Computed values

1. CH3ClN4O4 (P21/c): r2SCAN+rVV10 formation energy per atom -0.06 eV per atom
2. CH4I (Ama2): r2SCAN+rVV10 formation energy per atom -0.16 eV per atom
3. TmRu3B2 (P6/mmm): DFT (r2SCAN) formation energy per atom -0.53 eV per atom
4. ZrNbGe2Sb2 (P4mm): DFT (r2SCAN) formation energy per atom -0.51 eV per atom
5. NaTcF5 (C2/c): DFT (r2SCAN) formation energy per atom -2.63 eV per atom
6. C8H16N2O8S2 (P2_1/c): r2SCAN+rVV10 formation energy per atom -0.59 eV per atom
7. LaZnAsN (R3m): DFT (r2SCAN) formation energy per atom -0.87 eV per atom
8. Ni15Zn4Ge (P4/mmm): DFT (r2SCAN) formation energy per atom -0.13 eV per atom
9. Co2PdSe4 (C2/m): DFT (r2SCAN) formation energy per atom -0.30 eV per atom
10. AlNbO4 (C2/m): DFT (r2SCAN) formation energy per atom -3.05 eV per atom
11. MgHf2Ir3 (P4/mmm): DFT (r2SCAN) formation energy per atom -0.89 eV per atom
12. Au7Ga3Sn (C2/m): DFT (r2SCAN) formation energy per atom -0.04 eV per atom
13. Zr2TiZn2 (Cmmm): DFT (r2SCAN) formation energy per atom -0.18 eV per atom
14. Sc12MoC7 (R-3): DFT (r2SCAN) formation energy per atom -0.54 eV per atom
15. InGa9Al2 (P4/mmm): DFT (r2SCAN) formation energy per atom 0.13 eV per atom
16. Sc2Ni5B4 (C2): DFT (r2SCAN) formation energy per atom -0.53 eV per atom
17. Cu2V2O7 (C2/m): DFT (r2SCAN) formation energy per atom -1.87 eV per atom
18. Hf3O3N2 (Cmc2_1): DFT (r2SCAN) formation energy per atom -2.90 eV per atom
19. Ba3Lu2O5S (P4/mmm): DFT (r2SCAN) formation energy per atom -3.21 eV per atom
20. ErCuGe (P63mc): DFT (r2SCAN) formation energy per atom -0.77 eV per atom
21. KPbFe2Br8 (C2/m): r2SCAN+U+rVV10 formation energy per atom -0.94 eV per atom
22. Rb3MgGe2Br9 (P-3m1): r2SCAN+rVV10 formation energy per atom -1.37 eV per atom
23. C12H20Ge2O2 (P21/c): r2SCAN+rVV10 formation energy per atom -0.14 eV per atom
24. Ca2CoSi2 (C2/m): DFT (r2SCAN) formation energy per atom -0.45 eV per atom